First-principles data

With PBEsol on HSE06 geometries, we obtain for Ir_Si in α-quartz silicon dioxide [P3221] (charge +2, spin 1/2, about C2 symmetry, nucleus: O with 2 Si at 1.59 to 1.64 Å, 3.36 Å from the atom with the most spin, mean of 2 alike) an isotropic hyperfine parameter a for ¹⁷O of -0.74 MHz, a uniaxial hyperfine constant b of the oxygen-17 nucleus (A∥ = a + 2b) of -1.87 MHz, a nuclear quadrupole coupling constant of ¹⁷O of -4.92 MHz and a spin density integrated over the atom's Voronoi cell of 0.010 electrons.
With r2SCAN on HSE06 geometries, we obtain for Ru_Hf in m-hafnia (charge -3, spin 1/2, about C1 symmetry, nucleus: O with 3 Hf at 2.04 to 2.15 Å, 3.13 Å from the atom with the most spin) (remark: this charge is never the stable one; in a test radical the isotropic part was over 25% off the all-electron value) an isotropic hyperfine parameter a for ¹⁷O of -11.3 MHz and a uniaxial hyperfine constant b of the oxygen-17 nucleus (A∥ = a + 2b) of -2.60 MHz.